DFT results

Calculations on tetragonal TaNb2C3 in I4/mmm, no. 139 with PBEsol yield a calculated band-gap energy of 0.00 eV. Calculations on orthorhombic TiWSi4 in F222, no. 22 (+1.6% (001) biaxial strain) with RPBE yield a density of electronic states g(E) within roughly 0.2 eV on either side of the Fermi level of 0.320 states/eV per atom, a ΔE vs. the undeformed cell of 5.893 meV per atom and an average in-plane normal stress (+ tensile, − compressive) of 4.237 GPa. Calculations on trigonal Ru2Pd5Ge2Si2 in P3m1, no. 156 with MACE-MPA-0 (machine-learned potential) yield a formation energy of -0.34 eV atom⁻¹. Calculations on monoclinic Hf2VNiSi4 in Pm, no. 6 with PET-OMat-S (machine-learned potential) yield a lowest Γ-point phonon frequency excluding acoustic modes (imaginary reported as negative) of 85.45 1/cm. Calculations on a sheet of HfZrSeS3O2 (-1% biaxial strain in its plane) with HSEsol (remark: doubtful) yield an ionization energy of 5.77 eV. Calculations on rhombohedral Co2Pt2SnSb in R3m, no. 160 with SCAN yield a net magnetic moment μ of 0.68 μB/atom. With AM05, we obtain for orthorhombic TiCoGe2 in Pmn2_1, no. 31 a mean atomic volume of 13.9 Å³ per atom. With PBEsol, we obtain for LiNbO2 in P63/mmc (+3% biaxial strain in the (0001) plane) (remark: doubtful) a conduction-band effective mass of 0.68 m_0. Calculations on tetragonal MgCd4S5 in I-4m2, no. 119 with PBEsol yield a mean atomic volume of 24.3 Å³ per atom. With MACE-MPA-0 (machine-learned potential), we obtain for tetragonal Ba2SnTiO6 in P4/mmm, no. 123 (space group Pmm2 prior to optimization) a mean atomic volume of 13.8 Å³ per atom. With SevenNet-l3i5 (machine-learned potential), we obtain for hexagonal HfZrFe2Si2 in P-62m, no. 189 (remark: without LO-TO splitting) a highest-frequency Γ mode without LO–TO splitting of 383 1/cm. With MACE-MPA-0 (machine-learned potential), we obtain for MgZnTe2 in R3m a formation energy of -0.69 eV atom⁻¹.